Simulation summary

gas-phase formation of GaH2F and HF from GaHF2 and H2 by protonolysis | ωB97M-V//ωB97X-D3(BJ) | ΔH_rxn at 298 K: 75.4 kJ/mol | ΔrG(100 °C, 1 bar): 68.6 kJ/mol | ΔrG(200 °C, 1 bar): 67.0 kJ/mol | ΔrG(300 °C, 1 bar): 65.6 kJ/mol | ΔrG(400 °C, 1 bar): 64.3 kJ/mol
gas-phase reaction Al(CH3CH(CH3)O)(CH3)2 + CH3CH2OH → Al(CH3CH(CH3)O)(CH3CH2O)(CH3) + CH4 | ωB97M-V//ωB97X-D3(BJ) | ΔH_rxn at 298 K: -140.1 kJ/mol | ΔrG(100 °C, 1 bar): -123.4 kJ/mol | ΔrG(200 °C, 1 bar): -118.3 kJ/mol | ΔrG(300 °C, 1 bar): -113.1 kJ/mol | ΔrG(400 °C, 1 bar): -107.6 kJ/mol
gas-phase protolysis Rh(cod)Cp + HBr → Rh(cod)Br + CpH, cod: 1,5-cyclooctadiene | r2SCAN-D4//ωB97X-D3(BJ) (remark: the same calculation in ωB97M-V missed its lab check on transition metals' reaction enthalpies) | ΔH_rxn at 298 K: 57.9 kJ/mol
gas-phase formation of PH2SiHCl2 and HCl from SiHCl3 and PH3 by protonolysis | CCSD(T)//ωB97X-D3(BJ) | ΔH_rxn at 298 K: 71.3 kJ/mol
gas-phase formation of Sc(CH3O)2Br and HBr from Sc(CH3O)Br2 and CH3OH by protonolysis | r2SCAN-D4//ωB97X-D3(BJ) (remark: the same calculation in ωB97M-V missed its lab check on transition metals' reaction enthalpies) | ΔH_rxn at 298 K: 29.0 kJ/mol
gas-phase formation of SnH3(CH3) and CH4 from SnH2(CH3)2 and H2 by protonolysis | PBE0-D3(BJ)//ωB97X-D3(BJ) | ΔH_rxn at 298 K: -36.0 kJ/mol
gas-phase formation of WCl4I2 and HCl from WCl5I and HI by protonolysis | ωB97M-V//ωB97X-D3(BJ) (remark: this method missed its lab check on transition metals' reaction enthalpies) | ΔH_rxn at 298 K: 11.9 kJ/mol | ΔrG(100 °C, 1 bar): 14.1 kJ/mol | ΔrG(200 °C, 1 bar): 14.9 kJ/mol | ΔrG(300 °C, 1 bar): 15.8 kJ/mol | ΔrG(400 °C, 1 bar): 16.6 kJ/mol
formation of BCl2 and GeH3Cl from BCl3 and GeH3 via gas-phase abstraction | r2SCAN-D4//ωB97X-D3(BJ) | ΔH_rxn at 298 K: 80.8 kJ/mol
gas-phase protolysis Ru(MeCp)2 + N2H4 → Ru(NH2NH)(MeCp) + MeCpH, MeCpH: 1-methylcyclopentadiene | PBE0-D3(BJ)//ωB97X-D3(BJ) (remark: the same calculation in ωB97M-V missed its lab check on transition metals' reaction enthalpies) | ΔH_rxn at 298 K: 232.3 kJ/mol
the gas-phase protolysis ScCp2Cl + HI → ScCpClI + CpH | PW6B95-D3(BJ)//ωB97X-D3(BJ) (remark: the same calculation in ωB97M-V missed its lab check on transition metals' reaction enthalpies) | ΔH_rxn at 298 K: 13.5 kJ/mol
gas-phase abstraction Ni(EtCp)2 + CH3 → Ni(cyclo[C(CH2CH2)CHCHCHCH])(EtCp) + CH4 | ωB97M-V//ωB97X-D3(BJ) (remark: this method missed its lab check on transition metals' reaction enthalpies) | ΔH_rxn at 298 K: -8.3 kJ/mol | ΔrG(100 °C, 1 bar): 2.9 kJ/mol | ΔrG(200 °C, 1 bar): 5.7 kJ/mol | ΔrG(300 °C, 1 bar): 8.5 kJ/mol | ΔrG(400 °C, 1 bar): 11.3 kJ/mol
silyl-transfer reaction SiBr4 + Si2Cl6 → SiBr3SiCl3 + SiBrCl3 in the gas phase | ωB97M-V//ωB97X-D3(BJ) (remark: not checked against measurements) | ΔH_rxn at 298 K: -7.5 kJ/mol | ΔrG(100 °C, 1 bar): -12.5 kJ/mol | ΔrG(200 °C, 1 bar): -13.8 kJ/mol | ΔrG(300 °C, 1 bar): -15.2 kJ/mol | ΔrG(400 °C, 1 bar): -16.5 kJ/mol
ligand-exchange pathway from WH3Cl3 + AlH3 to WH4Cl2 + AlH2Cl in the gas phase | PBE0-D3(BJ)//ωB97X-D3(BJ) (remark: not checked against measurements) | ΔH_rxn at 298 K: -53.0 kJ/mol
formation of Ti(CH2)Cl3 and NH3 from Ti(CH3)Cl3 and NH2 via gas-phase abstraction | PBE0-D3(BJ)//ωB97X-D3(BJ) (remark: the same calculation in ωB97M-V missed its lab check on transition metals' reaction enthalpies) | ΔH_rxn at 298 K: -31.8 kJ/mol
ligand-exchange pathway from Ta(CH3)2F3 + Al(CH3)3 to Ta(CH3)3F2 + Al(CH3)2F in the gas phase | ωB97M-V//ωB97X-D3(BJ) (remark: not checked against measurements) | ΔH_rxn at 298 K: -14.1 kJ/mol | ΔrG(100 °C, 1 bar): -15.9 kJ/mol | ΔrG(200 °C, 1 bar): -16.3 kJ/mol | ΔrG(300 °C, 1 bar): -16.6 kJ/mol | ΔrG(400 °C, 1 bar): -17.0 kJ/mol
gas-phase protolysis Ru(Me-amd)2(CO)2 + HN(CH3)2 → Ru(N(CH3)2)(Me-amd)(CO)2 + HMe-amd, HMe-amd: N,N'-dimethylacetamidine, Me-amd: N,N'-dimethylacetamidinate | r2SCAN-D4//ωB97X-D3(BJ) (ωB97X-V for some structures) (remark: the same calculation in ωB97M-V missed its lab check on transition metals' reaction enthalpies) | ΔH_rxn at 298 K: 95.4 kJ/mol